DFT results

We ran WC on a (11-20) slab of Al₂CTe in R3m, No. 160 (thickness t = 3.6 Å) and found that its VBM depth below vacuum is 4.9 eV. When a thin film exposing the (0001) face of gadolinia (about 12 Å thick, with selenium in place of the outermost oxygen) is calculated with r2SCAN+D3(BJ)-ATM, the maximum spin magnetic moment on a single atom is 6.935 Bohr magnetons. When a (11-20) slab of B₂NP in R3m, No. 160 (thickness t = 7.2 Å) is calculated with DFT-LDA (remark: doubtful: it includes the strain energy of another functional's geometry), the surface formation energy is 0.9 J m-2. When FeCo8Se6S2 in I4/mmm is calculated with DFT (PBE) (remark: doubtful: it includes the strain energy of another functional's geometry), the formation energy per atom is -0.3 eV/atom. When L12 Ni₃Fe in Pm-3m, No. 221 is calculated with DFT (PBEsol), the magnetic moment is 1.2 μB per atom. As measured, Ni3Fe (Pm-3m) has a saturation moment per atom of 1.22 μB (single crystal, 300 K, atomically ordered, volume magnetization). We ran r2SCAN meta-GGA on YScInN₃ in I4mm, No. 107 and found that its hole eff. mass (directional harmonic avg.) is 0.405 m0. We ran DFT-LDA on a thin film exposing the (111) face of tantalum (with a thickness of about 10 Å) and found that its vacuum work function is 4.1 eV. We ran r2SCAN+rVV10 on Ca2NbTiO6 in P4/mmm (remark: doubtful: it includes the strain energy of another functional's geometry) and found that its formation energy per atom is -3.3 eV/atom. When In₂Ga₄N₃As₃ in Cm, No. 8 is calculated with DFT-LDA (remark: doubtful: it includes the strain energy of another functional's geometry), the formation energy per atom is -0.1 eV/atom. When a (1 0 0) slab of MgCd₄S₄Te in I-4m2, No. 119 (thickness t = 4.3 Å) is calculated with PET-OMat-S+D3(BJ) (machine-learned potential), the surface formation energy is 0.5 J m-2. We ran PBE+D3(BJ) on Si at the Ga position in InGaSeTe in P-6m2, No. 187 (12.5% Si-doped) and found that its unit-cell edge length a is 4.051 Å, its length of lattice vector c is 16.67 Å, its mean dopant–neighbour distance over the 4 closest atoms is 2.569 Å and its ΔV_atom/V_atom is -0.040 %. When a neutral Si-on-C antisite (site 3 of 3) in GeSi₃C₃Sn in P3m1, No. 156 (supercell size: 32 atoms) is calculated with DFT (PBE), the density of states within about 0.4 eV of the Fermi energy is 0.138 states/eV per atom. When a freestanding sheet of SbVTeSe₃ is calculated with DFT (PBEsol), the magnetic moment is 0.2 μB per atom. When a neutral Lu-on-Re antisite in LuReNiAl in F-43m, No. 216 (supercell size: 32 atoms) is calculated with DFT (PBE), the density of states within about 0.4 eV of the Fermi energy is 0.679 states/eV per atom. We ran DFT (PBE) on VTiO4 in Cmmm and found that its unit-cell edge length a is 6.518 Å, its lattice constant b is 6.577 Å, its length of lattice vector c is 2.906 Å, its density ρ is 4.340 g/cm³, its mean nearest-neighbour distance is 1.937 Å and its shortest nearest-neighbor distance is 1.928 Å. When Hg at the In position in chalcopyrite copper indium telluride (site fraction 1/8) is calculated with MACE-MPA-0 (machine-learned potential), the substitution energy E_sub is 0.5 eV. We ran HSE06@PBE on layered hexagonal aluminum nitride in P6₃/mmc, No. 194 and found that its calculated widest DOS gap near the Fermi level E_F is 4.518 eV and its calculated gap between the highest occupied and lowest unoccupied levels is 4.518 eV. When AlN (2H, P63mc) is measured, the band gap is 6.2 eV (300 K). When a neutral C-on-Ge antisite in ordered Si₁.₅Ge₀.₅C in C2, No. 5 (pure-element reservoirs, 36-atom supercell) is calculated with MACE-MPA-0 (machine-learned potential), the E_form is -1.5 eV. When a neutral N vacancy (site 3 of 5) in Sc3AlInN5 in Cm (30-atom cell, from the pure elements) is calculated with DFT (PBE), the E_form is 2.7 eV. When a (11-20) slab of TaSiC₂ in P3m1, No. 156 (thickness t = 9.7 Å) is calculated with DFT-LDA, the vacuum work function is 4.1 eV. When Nb2VN3 in P-6m2 is calculated with DFT (PBEsol), the density of states within about 0.4 eV of the Fermi energy is 0.204 states/eV per atom. We ran WC on C at the P position in InB₂P₂As in I-4m2, No. 119 (site fraction 1/10) (remark: doubtful: it includes the strain energy of another functional's geometry) and found that its substitution energy E_sub is 1.4 eV. We ran LAK on a sheet of In4Te2SeS and found that its VBM depth below vacuum is 5.9 eV. When a (0 1 0) slab of bismuth selenoiodide in Pnma, No. 62 (thickness t = 6.3 Å) is calculated with DFT (PBEsol) (remark: doubtful: it includes the strain energy of another functional's geometry), the surface formation energy is 0.4 J m-2. We ran PET-MAD-S 1.6 (machine-learned potential) on SnGeSeTe in R3m, No. 160 (remark: doubtful: it relaxed to a cell whose proportions differ from the given one's by over 8%) and found that its elastic stiffness c44 is 25.74 GPa, its Poisson's ratio (Voigt–Reuss–Hill average) is 0.229, its longitudinal acoustic velocity (polycrystalline average) is 2.926 km/s, its polycrystalline transverse sound velocity is 1.735 km/s and its θ_D^el is 187.2 K. When Sr2Fe4P3Br3 in Amm2 is calculated with DFT (PBEsol), the density ρ is 4.840 g/cm³, the mean nearest-neighbour distance is 2.435 Å, the unit-cell edge length a is 5.084 Å, the lattice constant b is 7.647 Å, the length of lattice vector c is 12.91 Å and the average distance between Sr and its 12 nearest neighbours is 3.333 Å. When a (1 1 0) slab of PtNiSi₂ in P4mm, No. 99 (thickness t = 6.9 Å) is calculated with DFT-LDA (remark: doubtful), the density of states within about 0.2 eV of the Fermi energy is 0.247 states/eV per atom. When the (010) surface of HfTi3N2 in Amm2 (3.5 Å film) is calculated with DFT (PBEsol), the vacuum work function is 3.8 eV. When a (10-10) slab of MgGdGa in P-62m, No. 189 (thickness t = 6.3 Å) is calculated with DFT (PBEsol), the vacuum work function is 3.1 eV. When HgZn₃S₂Se₂ in Amm2, No. 38 is calculated with PET-OMat-S (machine-learned potential), the arithmetic mean of the Voigt and Reuss shear moduli is 24.69 GPa and the VRH Young's modulus is 64.65 GPa. When PtNiGeSi in P2₁/m, No. 11 is calculated with PET-OMat-S (machine-learned potential), the arithmetic mean of the Voigt and Reuss shear moduli is 57.08 GPa and the VRH Young's modulus is 151.0 GPa. When the (001) surface of rock-salt MgS in Fm-3m (7.8 Å film) is calculated with AM05, the VBM depth below vacuum is 5.4 eV.